WCl5 adsorbed on bare GaAs(110), coverage 0.74 per nm², intact by r²SCAN+rVV10 => deformation energy of the surface 0.35 eV, deformation energy of the adsorbate 0.99 eV, interaction energy of the deformed adsorbate and surface -3.09 eV, nonlocal dispersion term of the adsorption energy -0.53 eV, zero-point energy change on adsorption 0.01 eV, highest harmonic wavenumber of the adsorbate 381 cm-1
iPrOH adsorbed on GaN(0001), with OH on three in four of the top Ga atoms and H2O on the rest, coverage 0.95 per nm², intact by r²SCAN+rVV10 (remark: the slab has an unscreened polarization field; the surface is metastable, as it has a lower form) => deformation energy of the surface 0.35 eV, deformation energy of the adsorbate 0.06 eV, interaction energy of the deformed adsorbate and surface -1.32 eV, nonlocal dispersion term of the adsorption energy -0.25 eV
Hf(NEtMe)4 adsorbed on bare β-Si3N4(0001), coverage 0.67 per nm², intact by r²SCAN+rVV10 (remark: partly dissociated, with a bond stretched by over 18%; the surface is metastable, as it has a lower form) => deformation energy of the surface 3.24 eV, deformation energy of the adsorbate 6.15 eV, interaction energy of the deformed adsorbate and surface -17.48 eV, nonlocal dispersion term of the adsorption energy -1.35 eV
B$_{2}$H$_{6}$ on the chlorinated monoclinic HfO$_{2}$(-111) slab, terminal Cl at 2.3 nm⁻² and bridging Cl at 6.9 nm⁻², coverage 0.76 per nm², intact by r²SCAN+rVV10 => deformation energy of the surface 0.00 eV, deformation energy of the adsorbate 0.00 eV, interaction energy of the deformed adsorbate and surface -0.23 eV, nonlocal dispersion term of the adsorption energy -0.16 eV
CF$_{2}$ adsorption complex on clean Nb(110), coverage 0.81 per nm², intact by r²SCAN+rVV10 (remark: at best metastable, as a reacted form is lower in r2SCAN+rVV10) => deformation energy of the surface 0.18 eV, deformation energy of the adsorbate 0.53 eV, interaction energy of the deformed adsorbate and surface -3.48 eV, nonlocal dispersion term of the adsorption energy -0.21 eV, zero-point energy change on adsorption 0.01 eV, highest harmonic wavenumber of the adsorbate 821 cm-1
CF$_{2}$ adsorbed on Br-terminated Si(100)-(2×1) with one Br per dimer atom, coverage 0.85 per nm², intact by r²SCAN+rVV10 (remark: at best metastable, as a reacted form is lower in r2SCAN+rVV10) => deformation energy of the surface 0.00 eV, deformation energy of the adsorbate 0.00 eV, interaction energy of the deformed adsorbate and surface -0.17 eV, nonlocal dispersion term of the adsorption energy -0.10 eV, zero-point energy change on adsorption 0.02 eV, highest harmonic wavenumber of the adsorbate 1205 cm-1
CF$_{4}$ on the fluorinated rutile TiO$_{2}$(110) surface carrying 5.2 terminal and 5.2 bridging F atoms per nm², coverage 0.87 per nm², intact by r²SCAN+rVV10 (remark: the surface is metastable, as it has a lower form) => deformation energy of the surface 0.00 eV, deformation energy of the adsorbate 0.00 eV, interaction energy of the deformed adsorbate and surface -0.22 eV, nonlocal dispersion term of the adsorption energy -0.16 eV, zero-point energy change on adsorption 0.01 eV, highest harmonic wavenumber of the adsorbate 1249 cm-1